Simulation summary

| Compound | Symmetry | Method | Remark | Formation energy [eV/atom] |
|---|---|---|---|---|
| rhombohedral Br$_{6}$Cu$_{2}$Ti | R-3 | rVV10 | - | -1.01 |
| tetragonal Ge$_{3}$LaOs | I4mm | BEEF-vdW | - | -0.48 |
| SrMg2Sn2 | I4/mmm | optB86b-vdW | - | -0.31 |
| orthorhombic CuRh$_{2}$Ti$_{3}$ | Cmmm | PET-OMat-S (machine-learned potential) | - | -0.52 |
| CdBeSi<sub>2</sub>P<sub>4</sub> | I-4 | PET-MAD-S 1.6 (machine-learned potential) | - | -0.33 |
| tetragonal CdZr$_{2}$ | I4/mmm | SG4 | - | -0.14 |
| cubic Au$_{3}$Ir | Pm-3m | vdW-DF-cx | - | 0.38 |
| orthorhombic IO$_{2}$PbSb | Cmcm | DFT-PBEsol | - | -1.21 |
| orthorhombic IrTi | Cmcm | r2SCAN+SOC | - | -0.95 |
| orthorhombic MoSi$_{2}$Ti$_{3}$ | Cmmm | r2SCAN+SOC | doubtful: it includes the strain energy of another functional's geometry | -0.58 |
| CaAuF5 | P-1 | optPBE-vdW | - | -2.42 |
| cubic Fe$_{5}$Hf | F-43m | DFT-PBEsol | - | -0.16 |
| tetragonal GeMg$_{2}$N$_{4}$Sn | I-4 | DFT (LDA) | - | -0.74 |
| SnCdHg3S5 | R3m | BLYP | - | -0.36 |
| Cu3AuSn2 | P-3m1 | PET-OMat-S (machine-learned potential) | - | 0.07 |
| HfRhPdSn | F-43m | r2SCAN-L | - | -0.68 |
| hexagonal C$_{3}$FLa$_{2}$NaO$_{9}$ | P-6m2 | r2SCAN+D3(BJ) | - | -2.60 |
| rhombohedral Se$_{4}$Sn$_{7}$Te$_{3}$ | R3m | MACE-MPA-0 (machine-learned potential) | - | -0.38 |
| Hf2W2CN2 | Imm2 | DFT (r2SCAN) | - | -0.73 |
| monoclinic Al$_{8}$CaCdO$_{14}$ | C2 | mBEEF | - | -3.21 |
| tetragonal BaGa$_{4}$ | I4/mmm | MS-B86bl | - | -0.48 |
| Sr2RuAlO6 | Fm-3m | MS1 | not the ground state | -2.46 |
| tetragonal AsCu$_{2}$Hf$_{2}$PSi$_{2}$ | P4mm | DFT-PBEsol | - | -0.67 |
| tetragonal AlCu$_{4}$GaScTi | P4/mmm | hybrid DFT (HSE06) | doubtful: it includes the strain energy of another functional's geometry | -0.37 |